- NbPt2Pd6 [C2/m], (001) surface, 5.9 Å film: DFT (PBEsol) work function Φ 5.11 eV
- ordered Sn$_{0.25}$Si$_{0.25}$Ge$_{0.5}$ [Imm2], (110) face, H-passivated thin film, t = 7.8 Å: DFT (r2SCAN) valence band maximum below the vacuum level 4.98 eV
- AuIn$_2$Na$_3$ [Fd$\bar{3}$m], neutral missing indium atom ($\mathrm{v_{In}}$), vs. pure elements, 24 atoms/cell: PET-OMat-S (machine-learned potential) formation enthalpy 0.73 eV
- Gd$_2$O$_5$Zr [Cmcm], (001) face, thickness t = 5.4 Å: r2SCAN+SOC (remark: doubtful: it includes the strain energy of another functional's geometry) E$_{surf}$ 1.37 J/m2
- In$_2$PdRh [P4/mmm], tin dopant on an indium site ($\mathrm{Sn_{In}}$), 1 of 16 replaced: hybrid DFT (HSE06) substitutional energy 0.39 eV
- ordered LaAs$_{0.5}$Sb$_{0.5}$ [P4/mmm], (110) face, thickness t = 12.6 Å: TASK calculated electronic band gap 0.49 eV
- Fe$_2$Ni$_5$Pt$_2$ [C2/m], (001) face, thickness t = 18.7 Å: DFT (PBEsol) mean nearest-neighbour distance 2.452 Å, separation of the film's two opposite outermost atomic planes 16.56 Å, shortest interatomic distance d$_{min}$ 2.406 Å
- Al$_2$As$_7$In$_5$ [I$\bar{4}$m2], titanium dopant on an indium site ($\mathrm{Ti_{In}}$) (site 3 of 3), 1 of 10 replaced: DFT (LDA) (remark: doubtful: the moment doesn't fit the electron count, so bands are partly filled on this k-mesh) calculated electronic gap between occupied and empty levels 0.000 eV